Computed values

When Sn solute at the Σ5 (310)[001] STGB in bcc W (substitutional solute on the W site, 3.15 atoms nm⁻²) is calculated with LAK + Landauer transport (remark: the same calculation in r2SCAN missed its lab check on pure metals' clean boundaries; may not be converged), the specific resistance added to the clean boundary's is 0.8 fΩ m², the specific resistance is 2.08 fΩ m², the mean electron reflection probability is 61.5 % and the Landauer conductance per area is 0.2950 ×10¹⁵ S/m².